DFT results

CH2CH adsorbed on Al/Ni-terminated NiAl(110) / optB88-vdW//rev-vdW-DF2 (remark: the same calculation in rev-vdW-DF2 missed its lab check) / energy of formation from CH4(g) and H2(g): 2.39 eV